Computed values

crystal & symmetry & case & theory & remark & result \\
\hline
Tl$_2$MnF$_5$·H$_2$O(110) slab & Cmcm & top layer half a layer of Tl, then O, from the bulk band edges & r2SCAN+U+rVV10 & - & electron affinity χ 4.19 eV \\
C$_{28}$H$_{26}$Mn$_2$N$_4$O$_{10}$(011) slab & P-1 & top layer H (out of CH), then 2 H (out of C$_3$H$_3$O), 2 H, half a layer of C, C$_3$HO (out of C$_3$H$_3$O), H, C (out of CH) and CHNO, from the bulk band edges & HSE & - & ionization potential (IP) 5.15 eV \\
alpha-ZnP$_2$(101) slab & P4$_3$2$_1$2 & top layer ZnP, then P, from the bulk band edges & HSE & - & ionization potential (IP) 5.74 eV \\
ZrY$_2$CaO$_6$ & R3 & O vacancy ($\mathrm{V_{O}}$), site 9b at 0.06 0.67 0.27 & r2SCAN with HSE06 band edges & further charges may be stable & double acceptor level (−/2−) above E$_v$ 5.92 eV; double acceptor level (−/2−) below E$_c$ 0.31 eV \\
Cu2InAlTe4 & I-42m & neutral In vacancy, In-rich & r2SCAN+rVV10 & - & defect formation energy (no ionic relaxation) 2.62 eV \\
AlAu(110) slab & P2$_1$/m & top layer Al, then Al and 2 Au & r²SCAN & - & vertical relaxation of surface aluminum (negative towards the centre of the slab) -0.38 Å \\
Se$_2$S & C2 & N atom occupying a S lattice site ($\mathrm{N_{S}}$) & r2SCAN+rVV10 with HSE06 band edges & - & ZPL energy for electron capture by the 0 charge state 1.22 eV; E$_{rel}$ (e⁻ capture at q = 0) 0.41 eV; average phonon energy for electron capture in charge state 0 34 meV; classical CC-diagram barrier to nonradiative electron trapping by a defect of charge 0 0.41 eV; free-to-bound emission peak (radiative electron capture, initial q = 0) 0.82 eV; luminescence band width at 300 K for capture of an electron by the defect with charge 0 0.36 eV \\
stannite SnMgCu$_2$S$_4$ & - & self-trapped hole & r²SCAN & no self-trapped carrier was found & trapping energy 0.00 eV \\